First-principles data

With BEEF-vdW, we obtain for trigonal Hg2SeTe (P3m1) (+2.25% uniaxial strain along [1-100]) a lowest zone-centre optic mode frequency (negative when imaginary) of 13.79 cm-1.
With DFT (LDA), we obtain for Zn2Hg2SeTe3 (P3m1) (-2.4% biaxial strain in the (10-10) plane) a lowest zone-centre optic mode frequency (negative when imaginary) of 16.90 cm-1.
With DFT-PBEsol, we obtain for orthorhombic Hg2Mg2S3Se (Pmm2) a lowest zone-centre optic mode frequency (negative when imaginary) of 25.76 cm-1.
With DFT-PBEsol, we obtain for InSb2Te (P-1) (-1% biaxial strain in the (010) plane) a lowest zone-centre optic mode frequency (negative when imaginary) of 35.73 cm-1.
Calculations on ZrWS4 (Cm) with rVV10 yield a lowest zone-centre optic mode frequency (negative when imaginary) of 62.51 cm-1.
Calculations on cubic HfRhCo4 (F-43m) with MACE-MPA-0 (machine-learned potential) yield a lowest zone-centre optic mode frequency (negative when imaginary) of 95.85 cm-1.
With DFT-PBEsol, we obtain for beta-tin (I41/amd) (-1% biaxial strain in the (110) plane) a lowest zone-centre optic mode frequency (negative when imaginary) of 43.80 cm-1, an EPC constant λ of 0.722 and a mean free path of electrons at room temperature of 9.734 nm. Measurements on unstrained Sn (I41/amd) find an electron–phonon coupling constant of 0.6 (by McMillan's formula).
Calculations on rhombohedral Mg2HgZn2Se5 (R3m) (+2% uniaxial strain along [11-20]) with DFT (r2SCAN) yield a lowest zone-centre optic mode frequency (negative when imaginary) of 20.58 cm-1.
With DFT-PBEsol, we obtain for GaSc4N5 (I4/m) a lowest zone-centre optic mode frequency (negative when imaginary) of 105.1 cm-1.
With DFT-PBEsol, we obtain for yavapaiite-type BaHfP2O8 (+1.5% uniaxial strain along [001], other dimensions held) a lowest zone-centre optic mode frequency (negative when imaginary) of 22.90 cm-1, an ε∞ (isotropic average) of 3.015 and an orientationally averaged refractive index in the long-wavelength limit of 1.736.
With rVV10, we obtain for trigonal Tl2Ga2S3Te (P3m1) (at 0.5 GPa) a lowest zone-centre optic mode frequency (negative when imaginary) of 17.43 cm-1.
Calculations on orthorhombic SrGaAlTeSe3 (Aem2) with PET-OMAD-S (machine-learned potential) yield a lowest zone-centre optic mode frequency (negative when imaginary) of 43.16 cm-1.
With PET-MAD-S 1.6 (machine-learned potential), we obtain for In3Al2As4Sb (R3m) a lowest zone-centre optic mode frequency (negative when imaginary) of 31.44 cm-1.
With EAM (force field), we obtain for rhombohedral Ta2W5 (R-3m) a lowest zone-centre optic mode frequency (negative when imaginary) of 116.9 cm-1.
Calculations on hexagonal RbY2TlSe4 (P-6m2) with PET-OMat-S (machine-learned potential) yield a lowest zone-centre optic mode frequency (negative when imaginary) of 33.55 cm-1, a directionally averaged lattice thermal conductivity κL at room temperature of 1.238 W/m·K, a lattice thermal conductivity κ⊥ (normal to c) at room temperature of 1.609 W/m·K, a lattice contribution to the c-axis thermal conductivity at room temperature of 0.495 W/m·K and a directionally averaged lattice thermal conductivity at room temperature without isotope scattering of 1.246 W/m·K.
Calculations on Nb4CuGa (I422) with hybrid DFT (HSE06) yield a lowest zone-centre optic mode frequency (negative when imaginary) of 99.43 cm-1.